Relaxed structures from a DFT study of Al on In's site at the P core of the 30° Shockley partial in InP (F-43m)

They can include metastable forms and reference structures, such as a clean host or a free molecule. Learned potentials proposed many of the starting structures, and made any amorphous part.

The defect in the dipole's cell (AlIn287P288, charge -2), relaxed in r2SCAN:
576
Lattice="22.3452 -20.4671 0.9988 21.172 20.4671 -0.9253 0 0 16.707" pbc="T T T"
P 13.006 9.773 -0.412
In 27.552 7.235 -0.255
P 27.523 9.791 -0.251
In 15.432 10.62 -0.28
In 29.916 10.681 -0.331
P 15.469 13.185 -0.252
P 17.888 6.377 -0.236
P 25.147 6.381 -0.199
In 20.305 7.224 -0.197
P 20.289 9.783 -0.21
In 22.704 10.638 -0.201
P 22.72 13.195 -0.157
In 17.894 14.038 -0.172
In 25.132 14.062 -0.186
P 17.969 16.596 -0.076
P 25.181 16.616 -0.1
In 20.396 17.467 -0.053
In 15.701 0.406 0.071
In 27.995 -2.981 0.226
P 13.304 -0.388 0.215
In 13.457 -2.941 0.317
P 32.976 -3.745 0.363
In 11.157 -6.413 0.54
In 32.951 -6.327 0.477
P 8.745 -7.249 0.639
P 11.117 -3.895 0.571
In 6.418 -2.958 0.757
In 35.417 -2.931 0.847
P 6.569 -0.407 0.898
In 4.2 0.439 1.016
P 42.955 -0.441 1.1
In 40.566 0.425 1.168
P 4.416 2.997 1.249
P 35.617 -0.398 1.28
In 6.865 3.828 1.302
P 6.922 6.395 1.41
In 35.925 3.887 1.519
P 35.968 6.437 1.558
In 9.367 7.187 1.597
P 11.852 2.734 1.717
P 33.519 3.128 1.687
In 31.145 7.297 1.704
P 31.131 9.839 1.735
In 11.796 10.662 1.655
In 14.237 3.736 1.836
P 14.22 6.319 1.754
P 28.762 6.389 1.826
In 16.639 7.193 1.84
P 16.646 9.761 1.816
In 26.322 10.65 1.844
P 19.185 2.976 1.939
In 28.824 3.83 1.884
P 21.527 6.381 1.896
In 23.938 7.232 1.889
P 23.913 9.789 1.883
In 19.065 10.621 1.876
P 19.094 13.183 1.918
P 26.33 13.204 1.889
In 21.511 14.045 1.937
P 31.262 -0.455 1.972
P 26.427 2.971 1.95
In 21.592 3.824 1.958
P 21.575 16.603 2.032
In 23.994 17.476 2.004
P 16.979 -0.435 2.134
P 24.175 -0.44 2.095
Al 12.02 0.331 2.141
In 19.357 0.425 2.099
In 26.573 0.416 2.062
P 21.926 -3.836 2.249
P 19.528 -17.482 2.299
In 21.938 -16.621 2.251
P 22.006 -14.061 2.334
In 24.425 -13.212 2.337
P 19.582 -7.236 2.35
In 21.991 -6.391 2.331
P 29.232 -3.841 2.348
In 17.083 -2.984 2.281
In 24.337 -2.991 2.259
In 33.506 0.661 2.328
In 17.198 -13.188 2.397
P 24.445 -10.65 2.367
P 17.2 -10.635 2.424
In 19.608 -9.79 2.372
In 26.867 -9.809 2.41
P 26.856 -7.248 2.377
In 14.748 -6.386 2.44
P 14.694 -3.841 2.375
In 31.652 -2.954 2.387
P 31.729 -10.696 2.549
In 29.279 -6.4 2.451
In 12.376 -9.807 2.56
P 12.361 -7.268 2.605
P 34.165 -7.225 2.593
In 7.562 -6.382 2.74
In 9.985 -2.901 2.672
In 36.599 -6.405 2.823
P 7.597 -3.84 2.816
P 36.66 -3.844 2.917
In 39.108 -3.012 3.017
In 7.893 0.405 2.969
P 2.983 -0.43 3.087
In 0.598 0.434 3.149
P 39.367 -0.461 3.237
P 10.185 -0.485 3.367
In 36.977 0.371 3.351
P 8.079 2.962 3.394
P 37.096 2.956 3.571
In 10.559 3.663 3.706
P 10.581 6.272 3.7
In 34.774 7.271 3.664
In 32.378 3.988 3.804
P 32.343 6.515 3.795
In 12.988 7.186 3.816
P 13.004 9.768 3.761
In 29.926 10.664 3.838
P 15.537 2.95 3.95
P 17.886 6.373 3.939
In 27.555 7.24 3.916
P 27.525 9.793 3.922
In 15.427 10.623 3.893
P 15.456 13.19 3.923
P 30.034 2.967 3.959
In 17.943 3.814 4.01
In 25.215 3.824 4.031
P 25.151 6.38 3.975
In 20.302 7.221 3.978
P 20.286 9.78 3.965
In 22.701 10.635 3.973
P 22.716 13.193 4.016
In 17.882 14.037 4.007
In 25.128 14.058 3.985
In 30.121 0.388 4.1
P 22.815 2.971 4.053
P 17.946 16.596 4.112
P 25.18 16.614 4.075
In 20.37 17.466 4.126
P 27.731 -0.452 4.188
P 13.322 -0.407 4.151
P 20.585 -0.435 4.188
In 15.72 0.394 4.194
In 22.974 0.418 4.176
P 23.128 -17.473 4.338
In 25.555 -16.616 4.339
In 20.713 -2.987 4.332
In 18.315 -16.628 4.396
P 25.628 -14.054 4.43
In 20.796 -13.209 4.428
P 23.207 -7.242 4.428
In 18.374 -6.391 4.442
P 18.317 -3.841 4.363
P 25.562 -3.846 4.368
In 27.982 -2.996 4.41
P 18.387 -14.065 4.473
In 28.059 -13.214 4.492
P 20.811 -10.648 4.459
P 28.09 -10.646 4.511
In 15.997 -9.793 4.524
In 23.226 -9.8 4.452
P 15.974 -7.245 4.511
In 25.626 -6.402 4.454
P 32.989 -3.733 4.537
In 13.48 -2.952 4.451
P 13.6 -10.656 4.62
In 30.522 -9.807 4.618
P 30.533 -7.229 4.559
In 11.161 -6.419 4.711
In 32.953 -6.319 4.651
P 11.124 -3.886 4.746
P 8.75 -7.261 4.809
In 6.421 -2.971 4.92
In 35.456 -2.974 5.017
P 6.588 -0.415 5.054
In 33.59 0.652 5.126
In 4.206 0.438 5.181
P 42.885 -0.44 5.286
In 40.495 0.426 5.369
P 4.417 2.995 5.426
P 35.835 -0.474 5.483
In 6.866 3.824 5.473
P 6.922 6.389 5.588
In 35.95 3.893 5.677
P 35.976 6.44 5.741
In 9.369 7.178 5.759
In 11.794 10.66 5.826
P 11.824 2.864 5.876
P 33.562 3.102 5.861
P 14.224 6.336 5.927
In 31.139 7.297 5.904
P 31.13 9.836 5.918
In 14.255 3.758 6.001
In 28.813 3.831 6.027
P 28.756 6.389 5.999
In 16.645 7.201 6.014
P 16.646 9.767 5.989
In 26.313 10.626 6.019
P 19.192 2.975 6.111
P 26.417 2.97 6.124
In 21.598 3.821 6.134
P 21.526 6.377 6.071
In 23.937 7.223 6.063
P 23.903 9.778 6.058
In 19.066 10.62 6.051
P 19.093 13.18 6.091
P 26.304 13.177 6.064
In 21.508 14.042 6.109
P 31.466 -0.384 6.176
P 21.565 16.6 6.2
In 23.977 17.477 6.17
P 16.998 -0.441 6.269
P 24.151 -0.445 6.29
In 12.03 0.317 6.277
In 19.375 0.424 6.26
In 26.539 0.415 6.264
In 21.92 -16.616 6.43
P 21.924 -3.838 6.436
In 17.107 -2.99 6.446
In 24.335 -2.995 6.442
P 19.507 -17.48 6.478
P 21.998 -14.056 6.513
In 24.416 -13.201 6.516
P 24.443 -10.641 6.545
P 19.582 -7.237 6.537
In 21.991 -6.392 6.513
P 14.722 -3.852 6.512
P 29.257 -3.818 6.522
In 17.205 -13.187 6.575
P 17.201 -10.635 6.61
In 19.609 -9.791 6.554
In 26.868 -9.798 6.59
P 26.864 -7.235 6.555
In 14.764 -6.401 6.602
In 29.29 -6.382 6.627
In 31.68 -2.909 6.563
P 31.729 -10.703 6.721
In 12.389 -9.853 6.722
P 12.39 -7.322 6.741
P 34.161 -7.228 6.768
In 7.537 -6.441 6.908
In 9.949 -3.12 6.891
In 36.595 -6.41 7.011
P 7.533 -3.901 6.996
P 36.645 -3.85 7.124
In 39.085 -2.997 7.206
P 2.95 -0.428 7.232
In 7.66 0.417 7.215
In 0.573 0.438 7.299
P 39.306 -0.443 7.459
In 36.916 0.453 7.604
P 8.081 2.947 7.576
P 9.92 -0.647 7.686
P 37.094 3.009 7.765
In 10.562 3.705 7.906
P 10.572 6.299 7.884
In 34.766 7.267 7.85
P 13.004 9.777 7.936
In 32.362 3.902 7.954
P 32.352 6.453 7.965
In 12.991 7.197 7.99
In 29.913 10.649 8.017
P 15.548 2.962 8.118
P 29.996 2.998 8.127
P 17.891 6.379 8.114
In 27.55 7.223 8.098
P 20.284 9.779 8.143
P 27.516 9.777 8.1
In 15.431 10.621 8.07
P 15.465 13.185 8.1
In 30.175 0.451 8.208
P 22.814 2.969 8.234
In 17.956 3.822 8.18
In 25.217 3.82 8.212
P 25.144 6.375 8.154
In 20.307 7.222 8.154
In 22.698 10.629 8.15
P 22.703 13.185 8.193
In 17.889 14.037 8.181
In 25.112 14.041 8.161
P 25.136 16.594 8.246
P 13.467 -0.482 8.327
P 27.781 -0.436 8.34
In 15.813 0.416 8.343
P 17.958 16.595 8.278
In 20.382 17.466 8.305
P 20.552 -0.433 8.382
In 22.948 0.415 8.369
P 23.122 -17.471 8.509
In 25.548 -16.609 8.509
P 25.573 -3.836 8.546
In 20.704 -2.985 8.515
In 18.325 -16.615 8.584
P 25.625 -14.05 8.603
In 20.797 -13.202 8.61
P 20.814 -10.643 8.641
In 23.229 -9.796 8.633
P 23.212 -7.237 8.608
In 18.366 -6.389 8.626
In 25.631 -6.394 8.632
P 18.304 -3.836 8.552
In 13.545 -3.02 8.616
In 27.994 -2.982 8.582
P 18.388 -14.054 8.657
In 28.058 -13.219 8.669
P 28.089 -10.651 8.687
In 15.987 -9.792 8.706
P 15.962 -7.239 8.698
P 30.53 -7.234 8.735
P 32.976 -3.744 8.716
P 13.586 -10.652 8.819
In 30.521 -9.811 8.79
In 32.951 -6.327 8.829
P 11.23 -4.055 8.849
In 11.185 -6.564 8.851
P 8.741 -7.281 8.98
In 6.362 -3.003 9.094
In 35.418 -2.93 9.201
P 6.389 -0.443 9.238
In 4.059 0.465 9.364
P 42.93 -0.442 9.47
In 40.546 0.425 9.529
P 35.621 -0.397 9.636
P 4.404 3.005 9.602
In 6.869 3.817 9.658
P 6.92 6.382 9.769
P 9.968 -0.642 9.942
In 35.925 3.887 9.88
P 35.968 6.438 9.929
In 9.363 7.193 9.948
P 11.891 2.916 10.042
P 33.519 3.128 10.045
In 11.796 10.664 10.006
P 14.243 6.376 10.101
In 31.145 7.292 10.059
P 31.13 9.834 10.091
In 14.299 3.813 10.175
In 28.824 3.828 10.24
P 21.525 6.377 10.249
P 28.761 6.387 10.182
In 16.665 7.221 10.193
In 23.936 7.226 10.243
P 16.654 9.782 10.17
P 23.907 9.781 10.236
In 19.074 10.63 10.231
In 26.316 10.634 10.195
P 26.312 13.187 10.235
P 31.266 -0.455 10.328
P 19.182 2.975 10.291
P 26.425 2.97 10.306
In 21.591 3.821 10.31
P 19.095 13.189 10.272
In 21.512 14.045 10.293
In 12.259 0.389 10.38
In 26.569 0.415 10.422
P 21.567 16.602 10.386
In 23.982 17.472 10.36
P 16.945 -0.429 10.492
P 24.169 -0.439 10.463
In 19.337 0.423 10.461
In 21.927 -16.616 10.61
P 21.924 -3.834 10.616
In 17.095 -2.98 10.638
In 24.336 -2.991 10.619
P 19.519 -17.481 10.656
P 22.001 -14.057 10.691
In 24.419 -13.207 10.697
P 24.443 -10.647 10.723
In 19.606 -9.788 10.733
P 19.58 -7.233 10.717
P 26.856 -7.245 10.732
In 21.99 -6.389 10.691
P 14.707 -3.846 10.735
P 29.233 -3.843 10.703
In 31.652 -2.954 10.741
In 33.509 0.661 10.687
In 17.197 -13.184 10.758
P 17.196 -10.63 10.791
In 26.866 -9.805 10.767
In 14.751 -6.396 10.794
In 29.281 -6.402 10.806
In 9.977 -3.097 10.828
P 31.728 -10.693 10.901
In 12.378 -9.82 10.928
P 34.164 -7.224 10.946
P 12.364 -7.279 10.973
In 7.544 -6.423 11.079
P 7.566 -3.878 11.137
In 36.599 -6.404 11.177
In 7.831 0.411 11.166
P 36.659 -3.843 11.273
In 39.107 -3.012 11.376
P 2.952 -0.436 11.463
In 0.573 0.436 11.52
P 39.366 -0.463 11.605
In 36.977 0.369 11.712
P 8.144 2.923 11.729
P 37.095 2.954 11.931
In 34.77 7.289 12.031
In 10.608 3.721 12.084
P 10.585 6.31 12.059
P 13.008 9.784 12.115
In 32.379 3.993 12.16
P 32.343 6.522 12.154
In 13.001 7.206 12.174
In 15.433 10.633 12.249
In 29.926 10.673 12.192
P 15.533 2.974 12.303
P 30.035 2.97 12.315
P 17.891 6.378 12.294
P 25.15 6.381 12.33
In 20.308 7.223 12.333
In 27.554 7.243 12.272
P 20.291 9.782 12.32
P 27.525 9.797 12.276
In 22.705 10.637 12.329
P 15.46 13.199 12.279
In 25.136 14.059 12.34
P 22.808 2.971 12.41
In 17.949 3.818 12.365
In 25.21 3.823 12.386
P 22.723 13.195 12.37
In 17.887 14.041 12.365
P 25.195 16.616 12.417
P 27.734 -0.452 12.543
In 22.947 0.418 12.537
In 30.123 0.39 12.454
P 17.953 16.599 12.47
In 20.379 17.466 12.489
P 13.274 -0.433 12.603
P 20.548 -0.431 12.56
In 15.682 0.423 12.552
P 23.126 -17.472 12.691
In 25.554 -16.614 12.699
P 18.298 -3.829 12.736
P 25.564 -3.845 12.724
In 20.7 -2.983 12.695
In 18.313 -16.628 12.755
P 18.387 -14.064 12.83
P 25.628 -14.053 12.785
In 20.796 -13.208 12.787
P 20.812 -10.648 12.816
In 23.227 -9.8 12.809
P 23.208 -7.242 12.785
In 18.363 -6.382 12.804
In 25.627 -6.4 12.81
In 13.469 -2.982 12.803
In 27.983 -2.996 12.765
In 28.06 -13.216 12.85
P 28.092 -10.649 12.864
In 15.991 -9.775 12.889
P 15.958 -7.223 12.887
P 30.535 -7.232 12.914
P 32.989 -3.735 12.891
P 13.592 -10.634 13.002
In 30.524 -9.811 12.976
In 11.124 -6.35 13.031
In 32.954 -6.321 13.007
P 11.066 -3.785 13.028
P 8.738 -7.248 13.16
In 6.441 -2.981 13.269
P 6.696 -0.426 13.339
In 35.456 -2.975 13.374
In 4.283 0.428 13.493
In 33.591 0.654 13.485
P 42.895 -0.441 13.666
In 40.504 0.425 13.736
P 35.832 -0.476 13.841
P 4.445 2.986 13.766
In 6.898 3.802 13.821
P 6.935 6.374 13.931
In 35.95 3.896 14.033
P 35.977 6.444 14.097
In 9.376 7.177 14.138
P 11.864 2.912 14.237
P 33.562 3.105 14.217
In 11.796 10.661 14.187
P 14.238 6.368 14.285
In 31.14 7.317 14.259
P 16.655 9.781 14.344
P 31.127 9.858 14.276
In 14.276 3.799 14.369
In 28.813 3.839 14.381
P 21.525 6.376 14.428
P 28.759 6.399 14.354
In 16.659 7.218 14.371
In 23.936 7.226 14.418
P 23.909 9.783 14.414
In 19.076 10.629 14.406
In 26.318 10.64 14.375
P 19.106 13.189 14.446
P 26.317 13.192 14.42
P 31.467 -0.384 14.531
P 19.179 2.975 14.472
P 26.418 2.973 14.478
In 21.589 3.818 14.491
In 21.524 14.05 14.466
In 24.016 17.484 14.528
P 24.149 -0.444 14.638
In 19.306 0.421 14.627
In 26.537 0.418 14.614
P 21.595 16.608 14.554
P 16.9 -0.422 14.663
In 12.036 0.377 14.717
P 19.512 -17.481 14.832
In 21.925 -16.619 14.788
P 21.921 -3.837 14.79
In 17.061 -2.973 14.808
In 24.332 -2.994 14.796
P 22.001 -14.059 14.868
In 17.205 -13.183 14.93
In 24.419 -13.204 14.874
P 24.447 -10.643 14.898
In 19.609 -9.788 14.908
In 26.87 -9.799 14.943
P 19.58 -7.234 14.89
P 26.866 -7.236 14.907
In 21.989 -6.391 14.867
P 14.66 -3.805 14.916
P 29.26 -3.819 14.876
In 31.681 -2.91 14.917
P 17.201 -10.63 14.964
In 14.731 -6.36 14.973
In 29.292 -6.384 14.981
P 31.732 -10.704 15.082
In 12.365 -9.768 15.082
P 12.333 -7.217 15.106
P 34.163 -7.227 15.124
In 9.939 -2.945 15.217
In 7.547 -6.405 15.272
P 7.561 -3.869 15.35
In 36.597 -6.409 15.368
P 36.648 -3.85 15.479
In 7.836 0.414 15.518
In 39.089 -2.998 15.562
P 3.046 -0.423 15.58
In 0.646 0.43 15.653
P 39.306 -0.445 15.818
P 10.069 -0.553 15.915
P 8.092 2.962 15.932
In 36.917 0.452 15.959
P 37.097 3.007 16.116
In 34.76 7.287 16.194
In 10.573 3.666 16.293
In 32.362 3.909 16.306
P 10.582 6.275 16.253
P 32.351 6.462 16.316
In 12.99 7.19 16.358
P 15.534 2.959 16.484
P 29.997 3.002 16.479
In 17.941 3.818 16.544
In 30.175 0.454 16.559
P 22.813 2.971 16.588
In 25.217 3.825 16.565
P 20.545 -0.433 16.718
P 27.782 -0.435 16.687
In 22.942 0.416 16.712
P 23.142 -17.476 16.858
In 18.328 -16.618 16.937
In 25.571 -16.625 16.859
P 18.288 -3.832 16.895
P 25.575 -3.838 16.896
In 20.691 -2.985 16.864
P 18.392 -14.057 17.007
P 25.635 -14.062 16.952
In 20.801 -13.205 16.963
In 28.066 -13.224 17.014
P 28.092 -10.655 17.036
P 20.818 -10.646 16.991
In 23.232 -9.797 16.985
P 15.951 -7.229 17.045
P 23.214 -7.239 16.958
In 18.357 -6.384 16.973
In 25.632 -6.395 16.983
In 15.983 -9.782 17.055
In 30.522 -9.811 17.148
P 30.531 -7.233 17.09
P 13.576 -10.627 17.153
